{"compound": "bismuth triselenide", "space_group": "No. 62", "system": "-4.5% biaxial strain parallel to (010)", "method": "HSEsol", "theoretical energy band gap [eV]": 1.00, "experiment": "unstrained Bi2Se3 (tetradymite, R-3m): band gap = 0.27 eV (298 K)"}
{"compound": "TiMoS5", "space_group": "Pm", "method": "MS2", "theoretical energy band gap [eV]": 0.00}
{"compound": "zinc-blende aluminium antimonide", "method": "PBEsol", "theoretical energy band gap [eV]": 1.14, "experiment": "band gap = 1.6 eV (sphalerite, 298 K)"}
{"compound": "SnHgNP", "space_group": "No. 187", "method": "r2SCAN+rVV10", "theoretical energy band gap [eV]": 0.00}
{"compound": "MoSnS2Se2", "system": "sheet", "method": "LDA", "theoretical energy band gap [eV]": 0.00}
{"compound": "SnSiGe", "space_group": "No. 8", "system": "+1.6% biaxial strain parallel to (100)", "method": "HSE06", "theoretical energy band gap [eV]": 0.43}
{"compound": "lead titanium oxide", "space_group": "No. 38", "method": "HSE06", "theoretical energy band gap [eV]": 3.04}
{"compound": "Ta3Hf2N5", "space_group": "No. 166", "method": "PBEsol", "theoretical energy band gap [eV]": 0.00}
{"compound": "LaTeCl", "space_group": "No. 129", "system": "-3.6% [110] uniaxial strain", "method": "GW (G0W0@PBE)", "theoretical energy band gap [eV]": 1.17}
{"compound": "zinc-blende SiGe", "method": "GW (G0W0@PBE)", "theoretical energy band gap [eV]": 1.04, "experiment": "Si0.5Ge0.5 (alloy, amorphous): optical gap = 1.45 eV (film, hydrogenated a-Si,Ge:H, about 50 at.% Ge, glow discharge, Tauc plot)"}
{"compound": "GeSn2N4", "space_group": "No. 6", "method": "PBEsol0", "theoretical energy band gap [eV]": 2.22}
{"compound": "HfGeSi2O8", "space_group": "No. 44", "system": "at 20 GPa", "method": "PBEsol", "theoretical energy band gap [eV]": 3.19}